First-principles data

1. scission of the Si-N bond of Si(NHSiH3)F2-NHSiH3 (a Si3N4 model cluster) by H2F3⁻ in aqueous solution, explicit solvation by 3 further H2O, 1 mol dm⁻³ etchant, by an associative mechanism: LC-ωPBE-D3(BJ)/SMD//B3LYP-D4 (remark: this method missed its lab check; the change with temperature is unreliable; rough, as its top isn't a saddle; ωB97M-V's Si-N barriers are far below those from measured etch rates) log10 k (Eyring, per bond, k in s⁻¹, 80 °C, 1 M etchant) 3.6
2. ordered Hf0.5Zr0.5O2 (space group Pc), complex formed by a substitutional Sc impurity at the Hf site and a H interstitial defect, polar orthorhombic phase, Hf and Zr in alternate (001) planes, charge -1, spin 1/2, about C1 symmetry, nucleus: O with 1 H at 1.00 Å, 1 Sc at 2.16 Å, 1 Zr at 2.24 Å and 1 Hf at 2.28 Å, 3.42 Å from the atom with the most spin: r²SCAN on HSE06 geometries (remark: this charge is never the stable one; in a test radical the isotropic part was over 25% off the all-electron value) ¹⁷O A_iso -79.9 MHz, uniaxial hyperfine constant b of the oxygen-17 nucleus (A∥ = a + 2b) -9.77 MHz
3. O₂Si≡Si• centre near the SiO2/Si(110) interface, 1.4 Å into the amorphous SiO2 from interface 1, total charge 0, reaction: Si-F + H2O → Si-OH + HF: HSE06 + transition-state theory with a kT/h prefactor (remark: one path at one site in one model; a route with other bond changes is lower; not checked against measurements) decadic logarithm of the forward rate constant in 1/s, corrected for zero-point energy, at 125 °C -9.0, decadic logarithm of the forward rate constant in 1/s, corrected for zero-point energy, at 400 °C 0.2
4. 3C-SiC (space group F-43m), substitutional In impurity at the C site, q = +1, 2S = 2, no scattering by free electrons or holes: PBEsol (partly with r²SCAN force constants) + T-matrix and Boltzmann transport (remark: the same calculation in r2SCAN missed its lab check on dopants that give free carriers; the defect's scattering is probably a little low; leaves out scattering by the defect's spin or reorientation; may not be converged in the phonon mesh; rough, as its electronic state depends on the k-points) concentration of defects at which the phonon thermal conductivity at 300 K falls by 10% 1.5e+18 per cm³, concentration of defects at which the phonon thermal conductivity at 300 K falls by 50% 2.5e+19 per cm³
5. Si, complex formed by a substitutional Zn impurity and a Cr interstitial defect, charge -1, spin 5/2, about C3v symmetry, nucleus: Cr with 1 Zn at 2.48 Å and 9 Si at 2.51 to 2.78 Å, part of the defect and with the most spin: DD-PBE0 on HSE06 geometries site spin magnetisation (Voronoi-cell integration) 3.599 electrons
6. (Li, Ta)-codoped w-GaN with Li on 8.33% and Ta on 8.33% of cation sites, stress-free, single Ga40Li4Ta4N48 special quasirandom structure, collective polarization reversal through the hexagonal-BN-like intermediate: r2SCAN (remark: the same calculation in r2SCAN+rVV10 missed its lab check; real films switch at far lower fields) Ec,int from the path's maximum slope, forward direction 27.1 MV/cm, intrinsic coercive field from the maximum slope of the switching path, backward 26.6 MV/cm
7. single iridium solute atom on a substitutional site 3.0 Å below the (100) surface of molybdenum: rev-vdW-DF2 (remark: this method missed its lab check on pure metals) E_sub (Ir replacing Mo, solid Ir and Mo as references) 0.36 eV, ΔE_seg (this site minus the equivalent site at 4.6 Å depth) 0.30 eV
8. GaAs, complex formed by a substitutional Cu impurity at the Ga site and a Li interstitial defect, charge -1, atom: Li with 1 Cu at 2.38 Å, 3 Ga at 2.64 Å and 6 As at 2.69 to 2.91 Å, part of the defect: HSE06 ΔSCF on r²SCAN geometries (remark: such values missed their lab check, which had only other elements; one k-point can split like atoms by about 0.3 eV) Li 1s core-level binding energy shift relative to substitutional Li on the Ga site in charge state -2 2.48 eV
9. GaN, complex formed by a substitutional Li impurity at the Ga site and a substitutional Si impurity at the Ga site, most favourable atomic arrangement for each defect charge: DD-r²SCAN (remark: not checked against measurements) relaxation volume ΔV_rel of the -1 charge state, Fermi energy at the valence band edge -4.4 Å3, relaxation volume in charge state -1 with the Fermi level at the conduction band minimum -10.4 Å3, rate of change of the formation energy with equibiaxial tensile strain in (001), charge -1, Fermi level at the top of the valence band 115 meV/%, minimum ∂E_form/∂ε over orientations, uniaxial tension along [100] with lateral relaxation, charge state -1, Fermi level at Ev 38 meV/%, maximum strain derivative of the defect formation energy over orientations, uniaxial tension along [100], charge state -1, Fermi level at the VBM 39 meV/%
10. F-43m InP containing 6.1×10²⁰ cm⁻³ of Ca_In defects (3.12% of In sites), neutral dopants in a periodic supercell, lattice constants fixed at the undoped r2SCAN+rVV10 values, without SOC: HSE06 on r²SCAN geometries (remark: this method missed its lab check) Moss–Burstein shift from rigid-band doping of the pure host to the same hole concentration 0.337 eV, rigid-band m*_opt of the dopant-free host at matched hole concentration 0.496 m_e, unscreened plasma frequency ħω_p (rigid-band model of the undoped host, same hole density) 1.31 eV
11. Na2Si2O5 in non-crystalline form, reaction Na-O + NH3 → Na-NH2 + H-O of one molecule with one Na-O bond, one 2.27 Å bond, chosen for its low-lying saddle point, between the attacked Na (bonded to 4 O) and the leaving O (bonded to 1 Si and 3 Na, at 88°, 120° and 139° to the bond): rev-vdW-DF2 on r²SCAN+rVV10 geometries (remark: not checked against measurements; a learned potential made the glass; other bonds change too; the search is unsure in glasses with a metal; includes a lasting rearrangement of the glass) initial-state energy (molecule next to the bond) referenced to the free gas and the bare glass -0.66 eV
12. Cu(iPr-amd) adsorbed on Al/Cu-terminated θ-CuAl2(101), iPr-amd: N,N'-diisopropylacetamidinate: optB88-vdW//rev-vdW-DF2 (remark: the same calculation in rev-vdW-DF2 missed its lab check) Ead (negative = bound) -4.53 eV, E_form using solid Cu and CH4, NH3 and H2 gases as references 4.93 eV
13. a 6-layer stack of WSe2 in AbA BcB CaC AbA CaC AbA stacking, sites lettered from the bottom, anions in capitals: optB86b-vdW (remark: not checked against measurements) calculated E_gap 1.04 eV
14. bare monoclinic-phase HfO2 (-111) substrate, C atom (bonded to 3 F and C) of intact adsorbed CF3COOH, areal coverage of 0.76 per square nanometer: PBEsol ΔSCF on r²SCAN+rVV10 geometries (remark: its lab check passed, but had no case like this; at best metastable, as a reacted form is lower; a bond of the surface opens) EB(C 1s) (adsorbate-free surface E_vac = 0, calibrated to one experimental line) 296.88 eV
15. am-In2O3, In atom (bonded to 5 O at 2.06 to 2.21 Å), undefected host, quenched structure no. 7: HSE06 on r²SCAN geometries (remark: such values missed their lab check, which had only other elements; a learned potential made the glass) C_Q(¹¹⁵In) -200 MHz
16. InP, substitutional Ga impurity at the P site, most favourable atomic arrangement for each defect charge: DD-r²SCAN (remark: the same atoms are lower as another defect; the spin is unsure) relaxation volume ΔV_rel of the +1 charge state, Fermi energy at the valence band edge 12.0 Å3, relaxation volume in charge state +1 with the Fermi level at the conduction band minimum 26.1 Å3, rate of change of the formation energy with equibiaxial tensile strain in (001), charge +1, Fermi level at the top of the valence band -49 meV/%, dE_f/dε (uniaxial stress ∥ [110], tensile ε > 0, q = +1, EF = E_VBM) -24 meV/%